| Compound | Space group | Case | Method | Remark | Result |
|---|---|---|---|---|---|
| gas-phase reaction Rh(Me-amd)(cod) + H2 → RhH(cod) + HMe-amd | - | Me-amd: N,N'-dimethylacetamidinato, cod: 1,5-cyclooctadiene | CCSD(T)//PBE0-D3(BJ) | not checked against measurements | reaction enthalpy change, ΔH_rxn (298 K) 152.8 kJ mol⁻¹ |
| La2H5 | I41/amd | r2SCAN structure | HSE | - | Sharvin conductance per unit area through the (001) plane 0.217 ×10¹⁵ S/m²; Sharvin conductance per unit area through the (100) plane 0.127 ×10¹⁵ S/m²; Sharvin conductance per unit area through the (110) plane 0.119 ×10¹⁵ S/m²; Sharvin conductance per unit area through the (101) plane 0.160 ×10¹⁵ S/m²; Sharvin conductance per unit area through the (111) plane 0.144 ×10¹⁵ S/m² |
| Pca2₁ HfO2 with 6.25% Co on cation sites, compensated by vacancies on 3.12% of O sites | - | zero pressure, one Hf30Co2O62 SQS | GGA-PBEsol | not checked against measurements | VRH bulk modulus 200 GPa; shear modulus (Voigt–Reuss–Hill average) 97 GPa |
| freestanding (010)-oriented Hf0.5Zr0.5O2 thin film 4 cation layers thick, cut from the ferroelectric orthorhombic Pca2_1 phase | - | polarization along c, alternating Hf and Zr planes, 2 O per 27 Å² cell on each surface replaced by 2 F each | r2SCAN+rVV10 | not checked against measurements; it may have no barrier to the lower form; only metastable | mean bond length of F bound to 1 cation (at the face with the higher vacuum level) 1.87 Å; mean Bader charge of F bound to 1 cation (at the face with the higher vacuum level) -0.63 e; avg. F bond length (F CN = 2, higher-E_vac side) 2.17 Å; average net Bader charge of F with 2 cation neighbors at the face with the higher E_vac -0.76 e; avg. O bond length (O CN = 4, higher-E_vac side) 2.18 Å; average net Bader charge of O with 4 cation neighbors at the face with the higher E_vac -1.34 e |